formula; space group; system; method; remark; result
sapphire (Al2O3); -; V_Al defect, charge -1, spin 1, about C1 symmetry, nucleus: O with 4 Al at 1.85 to 2.08 Å, 2.3 Å from the atom with the most spin, mean of 2 alike; PBEsol on HSE06 geometries; -; "isotropic ¹⁷O hyperfine coupling a -11.1 MHz; axial ¹⁷O hyperfine coupling b (A∥ = a + 2b) -11.0 MHz; quadrupole coupling eQVzz/h of ¹⁷O 3.10 MHz; net spin on the atom (in its Voronoi cell) 0.134 electrons"
low quartz (SiO2); -; H_i-B_Si, charge +1, spin 1/2, about C1 symmetry, nucleus: O with 1 B at 1.48 Å and 1 Si at 1.71 Å, with the most spin; r²SCAN on HSE06 geometries; "HSE06, which gave the structure, may spread the hole too far; in a test radical the isotropic part was over 25% off the all-electron value"; "isotropic ¹⁷O hyperfine coupling a -64.2 MHz; axial ¹⁷O hyperfine coupling b (A∥ = a + 2b) -81.2 MHz"
β-Ga2O3; C2/m; H_i-Mg_Ga, charge +1, spin 1/2, on the Ga site with 6 O at a mean 2.00 Å, about C1 symmetry, nucleus: O with 3 Ga at 1.84 to 1.97 Å, 3.04 Å from the atom with the most spin; HSE; -; "isotropic ¹⁷O hyperfine coupling a -3.97 MHz; axial ¹⁷O hyperfine coupling b (A∥ = a + 2b) -4.07 MHz; quadrupole coupling eQVzz/h of ¹⁷O 4.69 MHz; field-gradient asymmetry η 0.44; net spin on the atom (in its Voronoi cell) 0.021 electrons; net s spin on the atom (in its PAW sphere) 0.001 electrons"
ZnGaInO4; P2/m; Zn_Ga-Mg_Zn, Ga and Zn ordered in rows, charge 0, spin 1/2, about C1 symmetry, nucleus: O with 3 Zn at 1.98 to 1.99 Å and 1 Ga at 2.00 Å, 2.63 Å from the atom with the most spin; PBEsol on HSE06 geometries; -; "isotropic ¹⁷O hyperfine coupling a -2.42 MHz; axial ¹⁷O hyperfine coupling b (A∥ = a + 2b) -12.1 MHz; quadrupole coupling eQVzz/h of ¹⁷O -1.70 MHz; net spin on the atom (in its Voronoi cell) 0.073 electrons"
monoclinic HfO2; P2_1/c; Co_Hf defect, charge -2, spin 3/2, about C1 symmetry, nucleus: O with 3 Hf at 2.10 to 2.19 Å and 1 Co at 2.22 Å, 2.22 Å from the atom with the most spin; PBEsol on HSE06 geometries; -; "isotropic ¹⁷O hyperfine coupling a -11.0 MHz; axial ¹⁷O hyperfine coupling b (A∥ = a + 2b) -2.66 MHz; quadrupole coupling eQVzz/h of ¹⁷O -0.80 MHz; net spin on the atom (in its Voronoi cell) 0.040 electrons"
anatase TiO2; -; Cu_Ti defect, charge 0, spin 3/2, about C2v symmetry, nucleus: O with 2 Ti at 1.90 to 1.94 Å and 1 Cu at 1.99 Å, 1.99 Å from the atom with the most spin, mean of 2 alike; r²SCAN on HSE06 geometries; "a lower, rearranged state exists; in a test radical the isotropic part was over 25% off the all-electron value"; "isotropic ¹⁷O hyperfine coupling a -21.7 MHz; axial ¹⁷O hyperfine coupling b (A∥ = a + 2b) -6.71 MHz"
wurtzite ZnO; P6_3mc; Ru_Zn defect, charge +1, spin 5/2, about C3v symmetry, nucleus: O with 4 Zn at 1.97 to 2.01 Å, 3.19 Å from the atom with the most spin; HSE; -; "isotropic ¹⁷O hyperfine coupling a -0.48 MHz; axial ¹⁷O hyperfine coupling b (A∥ = a + 2b) -0.41 MHz; quadrupole coupling eQVzz/h of ¹⁷O 0.24 MHz; field-gradient asymmetry η 0.00; net spin on the atom (in its Voronoi cell) 0.007 electrons; net p spin on the atom (in its PAW sphere) 0.002 electrons"
Si2N2O; Cmc21; Al on Si's site next to a vacancy of O, charge 0, spin 1/2, about C1 symmetry, nucleus: O with 2 Si at 1.62 to 1.63 Å, 3.72 Å from the atom with the most spin, mean of 2 alike; PBEsol on HSE06 geometries; this charge is never the stable one; "isotropic ¹⁷O hyperfine coupling a -4.79 MHz; axial ¹⁷O hyperfine coupling b (A∥ = a + 2b) -0.59 MHz; quadrupole coupling eQVzz/h of ¹⁷O -5.10 MHz; net spin on the atom (in its Voronoi cell) 0.004 electrons"
baddeleyite (ZrO2); -; V_Zr defect, charge -1, spin 1/2, about C1 symmetry, nucleus: O with 1 O at 1.31 Å and 1 Zr at 2.75 Å, part of the defect and with the most spin; r²SCAN on HSE06 geometries; "the state is in doubt; in a test radical the isotropic part was over 25% off the all-electron value"; "isotropic ¹⁷O hyperfine coupling a -83.7 MHz; axial ¹⁷O hyperfine coupling b (A∥ = a + 2b) -106 MHz"
4H-SiC; -; O_C-O_C, 4H polytype, charge +1, spin 1/2, on the hexagonal site of C and the hexagonal site of C, about C1 symmetry, nucleus: O with 2 Si at 1.68 to 1.71 Å, part of the defect, 2.32 Å from the atom with the most spin; r²SCAN on HSE06 geometries; "this charge is never the stable one; in a test radical the isotropic part was over 25% off the all-electron value"; "isotropic ¹⁷O hyperfine coupling a -80.2 MHz; axial ¹⁷O hyperfine coupling b (A∥ = a + 2b) -9.95 MHz"
zircon-type HfSiO4; -; Al_Si defect, charge +1, spin 1, about C2 symmetry, nucleus: O with 1 Si at 1.63 Å and 2 Hf at 2.13 to 2.27 Å, 2.77 Å from the atom with the most spin, mean of 2 alike; r²SCAN on HSE06 geometries; "a lower, rearranged state exists; in a test radical the isotropic part was over 25% off the all-electron value"; "isotropic ¹⁷O hyperfine coupling a -3.54 MHz; axial ¹⁷O hyperfine coupling b (A∥ = a + 2b) -4.26 MHz"
MgO; Fm-3m; vacancy of Mg next to a vacancy of O, charge +1, spin 1/2, about C4v symmetry, nucleus: O with 5 Mg at 2.14 to 2.24 Å, with the most spin; HSE; -; "isotropic ¹⁷O hyperfine coupling a -45.9 MHz; axial ¹⁷O hyperfine coupling b (A∥ = a + 2b) -118 MHz; quadrupole coupling eQVzz/h of ¹⁷O -14.9 MHz; field-gradient asymmetry η 0.00; net spin on the atom (in its Voronoi cell) 0.798 electrons; net s spin on the atom (in its PAW sphere) 0.012 electrons"
rutile GeO2; P42/mnm; Cu on Ge's site, charge -1, spin 1, about D2h symmetry, nucleus: O with 2 Ge at 1.84 Å and 1 Cu at 1.96 Å, 1.96 Å from the atom with the most spin, mean of 2 alike; PBEsol on HSE06 geometries; -; "isotropic ¹⁷O hyperfine coupling a -41.1 MHz; axial ¹⁷O hyperfine coupling b (A∥ = a + 2b) -10.4 MHz; quadrupole coupling eQVzz/h of ¹⁷O 8.36 MHz; net spin on the atom (in its Voronoi cell) 0.122 electrons"
beta-Si3N4; -; O_N-B_Si, charge -1, spin 1/2, on the N site with 3 Si at a mean 1.74 Å, about C1 symmetry, nucleus: O with 2 Si at 1.63 to 1.64 Å, part of the defect, 2.71 Å from the atom with the most spin; PBEsol on HSE06 geometries; this charge is never the stable one; "isotropic ¹⁷O hyperfine coupling a -8.05 MHz; axial ¹⁷O hyperfine coupling b (A∥ = a + 2b) -0.45 MHz; quadrupole coupling eQVzz/h of ¹⁷O -5.01 MHz; net spin on the atom (in its Voronoi cell) 0.007 electrons"